According to r2SCAN, CuZr<sub>3</sub>S in Cmcm has a K<sub>0</sub> of 128 GPa.
According to the study of a defect (r2SCAN, against HSE06's band edges), an interstitial N atom (N<sub>i</sub>) in kesterite-type ZnCu<sub>2</sub>GeTe<sub>4</sub> has an energy of formation of the defect with the Fermi energy at the gap centre, in the growth limit that favours it of 3.59 eV and a formation energy of the interstitial with the Fermi level at midgap, referenced to the pure element of 2.56 eV.
According to the study of doping limits (r2SCAN+rVV10, against HSE06's band edges), HgGa4Sb4Te in Imm2 has a p-type doping limit above the VBM of 0.03 eV and an n-type doping limit (E<sub>CBM</sub> − E<sub>F</sub>) of 0.034 eV.
At the r2SCAN level, SnMgO<sub>3</sub> in R32 shows a calculated minimum direct band gap of 3.16 eV.
According to r2SCAN, Ni<sub>4</sub>Ca<sub>3</sub>Si<sub>4</sub> in I-43m has a relative area of the {100} form in the equilibrium morphology of 0.0 %.
According to r2SCAN+rVV10, BaSb<sub>2</sub>O<sub>6</sub> in P-31m has a shear modulus G of 44 GPa and a Young's modulus E of 116 GPa.
At the r2SCAN level, the (0001) surface of NaTaSe2 in P63/mmc shows an E<sub>ad</sub> of O using r²SCAN of 1.282 eV.
According to r2SCAN, Pt<sub>5</sub>Si<sub>2</sub> in P4/mmm has a volumetric mass density of 16.37 g/cm^3, an E<sub>coh</sub> of 5.90 eV per atom and a DOS at E<sub>F</sub> of 0.12 per eV per atom.